Computed values

* Al5 Cs1 Mg6 Te14 (P1): r2SCAN bulk modulus 25 GPa
* Si8 Ta1 W3 (P4/mmm): r2SCAN net magnetic moment 0.00 μB/atom
* C3 O1 Sc1 Zr3 (P4/mmm), spin-orbit: if heavy: r2SCAN resistivity at 300 K of a square wire 8 nm wide in r2SCAN, with any correction for spin-orbit coupling 42.1 μΩ cm
* Ge1 P4 Sn1 Zn2 (I-4): r2SCAN+rVV10 volume 21.0 Å³/atom
* Ca2 F1 Ga2 Ge1 In1 O12 Si2 (P2₁/m): r2SCAN density 4.52 g/cm³, energy above competing phases 34 meV/atom, cohesive energy 5.53 eV/atom
* As1 Ba1 Rb1 Se4 (Pnma), (310) slab: r2SCAN+rVV10 surface energy 0.29 J/m2
* Al1 As2 Li1 Si7 (P-3m1): HSE06 free path beyond which half of the heat is carried at 300 K by the Boltzmann equation in HSE06 66.5 nm, share of the heat-carrying phonons' scattering that is by four-phonon collisions at 300 K by the Boltzmann equation in HSE06 8.5 %
* Co1 F4 Na2 (Pbam): HSE06 calculated least direct gap 5.06 eV